DFT results

LiEu2IrO6 (001) surface (space group P21/c), outermost layer half a layer of Eu2O2, subsurface 2 O, LiIr, 2 O, Eu2O2 and 2 O; r²SCAN; tensile surface stress averaged over directions: 0.9 N/m
NaCl-type ScSe (110) surface, outermost layer ScSe, subsurface ScSe; r²SCAN; tensile surface stress averaged over directions: 1.3 N/m
ScSnTaO6 (100) surface (space group P42nm), outermost layer 3 O, subsurface ScSnTa, from the bulk band edges; r²SCAN; ionization energy: 8.08 eV
Zn3(AsO4)2 (space group P21/c), H interstitial (H(i)), growth conditions most conducive to defect formation; r2SCAN with HSE06 band edges (remark: further charges may be stable); formation energy with Fermi level in mid gap: 0.28 eV
Gd2AlGe2 (100) surface (space group C2/c), outermost layer Gd, subsurface Ge; r²SCAN; surface energy: 1.01 J/m2
ordered In0.25Al0.75As (space group P-43m), H interstitial (H(i)); HSE; transition level above valence band (+1/-1): 1.04 eV; transition level below conduction band (+1/-1): 1.13 eV
Sr2Zr7O16 (space group R-3), O vacancy (V(O)), 6c site (0, 0, 0.43); DD-RSH-CAM; transition level above valence band (+2/0): 5.05 eV; transition level below conduction band (+2/0): 1.78 eV
B2 HfCo (space group Pm-3m), neutral Co vacancy, Co-rich; r²SCAN; unrelaxed formation energy: 2.07 eV; change of net moment: -2.6 μB